Calculated properties

With DFT (LDA), we obtain for a (110)-oriented elpasolite K2NaCrF6 surface (d_slab = 8.8 Å) an electron affinity χ of 3.2 eV.